{"formula": "adsorbate-free GaN(10-10)", "case": "band of the rock of CH3 bonded to N (the 3rd highest in wavenumber of 3 such; one mode per cell) at the reacting site after the step Hf(NMe2)4 → Hf(NMe2)3* + NMe2*, 1.0 nm² cell", "xc": "DFT-PBEsol", "remark": "not checked against measurements; the product may have lower forms; rough, from few k-points", "infrared band strength per cell, summed over the two in-plane axes [km/mol]": 1.3}
{"formula": "hydroxylated α-cristobalite SiO2(101) (single silanols, 4.9 OH/nm²)", "case": "band of the O-H stretch of weakly hydrogen-bonded OH bonded to Al and Si (one mode per cell) at the reacting site after the step O-SiMe3* + AlMe2(OiPr) → O-AlMe(OiPr)* + SiMe4 (earlier: SiMe3(NMe2) binds at O-H and loses NMe2 as HNMe2), 1.6 nm² cell", "xc": "DFT-PBEsol", "remark": "not checked against measurements; the product may have lower forms; rough, from few k-points", "infrared band strength per cell, summed over the two in-plane axes [km/mol]": 650}
{"formula": "amorphous Si3N4 with 4.3 NH2/nm² and 4.3 NH/nm²", "case": "band of the symmetric N-H stretch of weakly hydrogen-bonded NH2 bonded to Si (one mode per cell) at the reacting site after the step N-H* + SiMe3(NMe2) → N-SiMe3* + HNMe2, 1.2 nm² cell", "xc": "DFT-PBEsol", "remark": "not checked against measurements; one small patch, and a learned potential made the glass; the product may have lower forms", "surface-normal component of the infrared intensity per cell [km/mol]": 1.7}
{"formula": "amorphous InGaZnO4 with 6.9 OH/nm²", "case": "band of the bend of OH bonded to Ga and In (the higher in wavenumber of 2 such; one mode per cell) at the reacting site before the step O-H* + O-MoO2Cl* → (O)2MoO2* + HCl (earlier: MoO2Cl2 binds at O-H and loses Cl as HCl), 1.2 nm² cell", "xc": "DFT-PBEsol", "remark": "not checked against measurements; one small patch, and a learned potential made the glass", "surface-normal component of the infrared intensity per cell [km/mol]": 0.2}
{"formula": "bare Si(100), with buckled dimers (p(2×2))", "case": "band of the antisymmetric Si-C stretch of CH3 bonded to Si (mixed with the rock of CH3 bonded to Si; the higher in wavenumber of 2 such; one mode per cell) at the reacting site after the step SiMe3Cl → SiMe3* + Cl*, 1.2 nm² cell", "xc": "r2SCAN+rVV10", "remark": "not checked against measurements; the product may have lower forms", "surface-normal component of the infrared intensity per cell [km/mol]": 0.0}
{"formula": "Ru(0001), with a quarter layer of O in hcp hollows (2×2)", "case": "band of the antisymmetric C-H stretch of CH3 bonded to C (2 modes per cell) at the reacting site after the step Pt(MeCp)Me3 → Pt(MeCp)Me2* + Me*, 1.0 nm² cell", "xc": "DFT-PBEsol", "remark": "not checked against measurements; the product may have lower forms", "surface-normal component of the infrared intensity per cell [km/mol]": 0.8}
{"formula": "hydroxylated (-111) surface of monoclinic HfO2 with 2.3 terminal OH/nm² and 2.3 bridging OH/nm²", "case": "band of the C-H stretch of CH3 bonded to C (the lower in wavenumber of 2 such; one mode per cell) at the reacting site after the step O-H* + AlEt3 → O-AlEt2* + C2H6, 1.3 nm² cell", "xc": "rev-vdW-DF2", "remark": "not checked against measurements; the product may have lower forms", "surface-normal component of the infrared intensity per cell [km/mol]": 36}
{"formula": "hydroxylated (1-102) face of α-Al2O3 with 4.1 singly coordinated and 4.1 multiply coordinated OH groups per nm²", "case": "band of the O-H stretch of hydrogen-bonded OH bonded to three Al (4 modes per cell) at the reacting site before the step O-H* + HfCl4 → O-HfCl3* + HCl, 1.2 nm² cell", "xc": "r2SCAN+rVV10", "remark": "not checked against measurements", "surface-normal component of the infrared intensity per cell [km/mol]": 590}
{"formula": "bare Mo(110)", "case": "band of the antisymmetric Ta-Cl stretch of Cl bonded to Mo and Ta (mixed with the symmetric Mo-Cl stretch of Cl bonded to three Mo; one mode per cell) at the reacting site after the step TaCl5 → TaCl4* + Cl*, 1.1 nm² cell", "xc": "r2SCAN+rVV10", "remark": "not checked against measurements; the product may have lower forms", "surface-normal component of the infrared intensity per cell [km/mol]": 0.9}
{"formula": "Ge(100)-(2×1), with one H on each dimer atom", "case": "band of the umbrella of CH3 bonded to N (one mode per cell) at the reacting site after the step Ge-H* + Hf(NEtMe)4 → Ge-NEtMe* + HfH(NEtMe)3, 1.3 nm² cell", "xc": "rev-vdW-DF2", "remark": "not checked against measurements; the product may have lower forms", "surface-normal component of the infrared intensity per cell [km/mol]": 1.0}